crystal  space group  functional  remark  E_mix (ref. Ta2NbWO8 and V2NbWO8, both Imm2) [meV/atom]
WNbVTaO8  Imm2  r2SCAN  doubtful: it includes the strain energy of another functional's geometry  12.58